1. amorphous phase of In-Ga-Zn-O with 3:2:1 cation stoichiometry, O atom (bonded to 2 In and 1 Ga at 1.83 to 2.11 Å), quenched structure 2, no defects: HSE06 on r2SCAN geometries (remark: such values missed their lab check; a learned potential made the glass) oxygen-17 quadrupolar coupling C_Q 5.43 MHz
2. amorphous-phase In2O3, O atom (bonded to 4 In; 3.74 Å from the defect) at interstitial H (charge -1; as a hydroxyl; nearest metals In at 2.3 Å, In at 2.6 Å, In at 2.7 Å, In at 2.8 Å and In at 3.0 Å): DFT-r2SCAN (remark: such values missed their lab check; a learned potential made the glass; it may ionize in a larger cell; metals trap two of the electrons, and in HSE06 such forms are almost never as stable as charge +1; includes a lasting rearrangement of the glass) oxygen-17 quadrupolar coupling C_Q 2.05 MHz, η (EFG) 0.81
3. amorphous In-Ga-Zn oxide (In:Ga:Zn = 10:1:1), O atom (bonded to 4 In at 2.11 to 2.24 Å), defect-free, quenched sample 2: HSE06 on r2SCAN geometries (remark: such values missed their lab check; a learned potential made the glass) oxygen-17 quadrupolar coupling C_Q 1.63 MHz
4. amorphous InGaZnO4 quenched at 270 K/ps, O atom (bonded to 1 In and 2 Zn at 1.91 to 2.07 Å), quenched structure 4, no defects: DFT-r2SCAN (remark: such values missed their lab check; a learned potential made the glass) oxygen-17 quadrupolar coupling C_Q 4.59 MHz, η (EFG) 0.21
5. amorphous phase of In-Ga-Zn-O with 2:1:2 cation stoichiometry, O atom (bonded to 2 In and 1 Zn; to 2 In and 2 Zn without the defect; 2.97 Å from the defect) at interstitial H (charge -1; as a hydroxyl; nearest metals Zn at 2.5 Å, In at 2.7 Å, Ga at 2.7 Å, Ga at 2.9 Å and Ga at 3.0 Å): DFT-r2SCAN (remark: such values missed their lab check; a learned potential made the glass; it may ionize in a larger cell; metals trap two of the electrons, and in HSE06 such forms are almost never as stable as charge +1; includes a lasting rearrangement of the glass) oxygen-17 quadrupolar coupling C_Q 4.17 MHz, η (EFG) 0.70
6. amorphous phase of In-Ga-Zn-O with 5:1:6 cation stoichiometry, O atom (bonded to 3 In and 1 Zn; 2.40 Å from the defect) at interstitial H (charge -1; as H on metal; nearest metals Zn at 1.6 Å, Zn at 1.7 Å, In at 2.7 Å, In at 3.4 Å and Ga at 3.6 Å): HSE06 on r2SCAN geometries (remark: such values missed their lab check; a learned potential made the glass; usually not the lowest form at this charge; includes a lasting rearrangement of the glass) oxygen-17 quadrupolar coupling C_Q 2.88 MHz
7. amorphous In-Zn oxide (In:Zn = 2:1), O atom (bonded to 3 In; 3.17 Å from the defect) at an O vacancy (charge 0; the missing O was bonded to 3 In; nearest metals In at 1.6 Å, In at 2.0 Å, In at 2.3 Å, In at 3.6 Å and In at 3.6 Å): LAK on r2SCAN geometries (remark: such values missed their lab check; a learned potential made the glass; it may ionize in a larger cell) oxygen-17 quadrupolar coupling C_Q -3.54 MHz
8. amorphous phase of In-Ga-Zn-O with 1:3:2 cation stoichiometry, O atom (bonded to 1 In, 1 Ga and 2 Zn; 2.18 Å from the defect) at interstitial H (charge -1; as a hydroxyl; nearest metals Zn at 2.4 Å, Zn at 2.5 Å, Zn at 2.8 Å, In at 2.9 Å and Ga at 2.9 Å): HSE06 on r2SCAN geometries (remark: such values missed their lab check; a learned potential made the glass; metals trap two of the electrons, and in HSE06 such forms are almost never as stable as charge +1) oxygen-17 quadrupolar coupling C_Q 4.92 MHz
9. amorphous In-Ga mixed oxide with a molar In-to-Ga ratio of 2:1, O atom (bonded to 2 In and 1 Ga at 1.85 to 2.15 Å) (the higher in coupling of 2 such), quenched structure 2, no defects: LAK on r2SCAN geometries (remark: such values missed their lab check; a learned potential made the glass) oxygen-17 quadrupolar coupling C_Q 5.62 MHz
10. amorphous phase of In-Ga-Zn-O with 4:2:3 cation stoichiometry, O atom (bonded to 2 Ga and 2 Zn; 2.71 Å from the defect) at an O vacancy holding one H (charge -1; as H on metal; the missing O was bonded to 2 In and 2 Zn; nearest metals In at 2.1 Å, Zn at 2.2 Å, Zn at 2.3 Å, In at 2.4 Å and In at 2.8 Å): DFT-r2SCAN (remark: such values missed their lab check; a learned potential made the glass; it may ionize in a larger cell; metals trap two of the electrons, and in HSE06 such forms are almost never as stable as charge +1) oxygen-17 quadrupolar coupling C_Q -3.07 MHz, η (EFG) 0.82
11. amorphous In-Ga mixed oxide with a molar In-to-Ga ratio of 1:2, O atom (bonded to 1 In and 2 Ga at 1.81 to 2.18 Å), quenched structure 2, no defects: DFT-r2SCAN (remark: such values missed their lab check; a learned potential made the glass) oxygen-17 quadrupolar coupling C_Q 5.87 MHz, η (EFG) 0.42
12. amorphous phase of In-Ga-Zn-O with 1:1:4 cation stoichiometry, O atom (neighbours Ga at 1.85 Å (which has 4 O), Ga at 1.88 Å (3 O), Zn at 2.01 Å (5 O); 2.78 Å from the defect) at an O vacancy (charge 0; the missing O was bonded to 1 In, 1 Ga and 1 Zn; nearest metals Ga at 1.4 Å, In at 1.8 Å, Zn at 2.5 Å, In at 3.5 Å and In at 3.5 Å): LAK on r2SCAN geometries (remark: such values missed their lab check; a learned potential made the glass) oxygen-17 quadrupolar coupling C_Q -4.18 MHz, η (EFG) 0.72